Calculated properties

tetragonal ReMoO6 in P4/mmm
functional: PET-MAD-S 1.6 (machine-learned potential)
volume: 13.4 Å³/atom